r²SCAN run on Sr2CoPdIn4 in Amm2 finished: enthalpy of formation = -0.45 eV per atom
r²SCAN run on TiFe2Pt in P4/mmm finished: enthalpy of formation = -0.42 eV per atom
r²SCAN run on HfMnCo₂Ir₂Ga₂ in P4̄m2, No. 115 finished: enthalpy of formation = -0.56 eV per atom
r²SCAN run on Li₂BaPu₂O₇ in I4/mmm, No. 139 finished: enthalpy of formation = -2.86 eV per atom
r²SCAN run on RbCoH₃ in P6₃/mmc, No. 194 finished: enthalpy of formation = -0.22 eV per atom
r²SCAN run on Sc₃TiSn₂N₂ in P3m1, No. 156 finished: enthalpy of formation = -1.33 eV per atom
r2SCAN+rVV10 run on IBr₃Cl in P1, No. 1 finished: enthalpy of formation = -0.06 eV per atom
r2SCAN+rVV10 run on C₁₃H₁₃Cl₂CuN₃OS in P1̄, No. 2 finished: enthalpy of formation = -0.18 eV per atom
r²SCAN run on MnFeAs₄ in P2/m, No. 10 finished: enthalpy of formation = -0.20 eV per atom
r²SCAN run on BaPdCr₂O₈ in P3̄, No. 147 finished: enthalpy of formation = -1.92 eV per atom
r²SCAN run on Sc₂FeNiC in P4/mmm, No. 123 finished: enthalpy of formation = -0.31 eV per atom
r²SCAN run on Zr₄CoSi in P4/mcc, No. 124 finished: enthalpy of formation = -0.44 eV per atom